{"formula": "tantalum pentoxide", "sg": "Pbam", "case": "Zr_Ta center, 1/8 substitution", "xc": "HSEsol", "computed largest gap near EF [eV]": 3.670, "computed HOMO-LUMO gap [eV]": 0.191, "net spin magnetisation per cell [μ_B]": 0.999, "maximum site-projected spin moment [μ_B]": 0.379, "measured": "undoped Ta2O5 (phase not stated): band gap 4.2 eV (300 K)"}
{"formula": "Al₄As₃P", "sg": "P4̄3m", "case": "Sn_As center, x_Sn = 8.33%", "xc": "WC", "computed largest gap near EF [eV]": 0.621, "computed HOMO-LUMO gap [eV]": 0.000}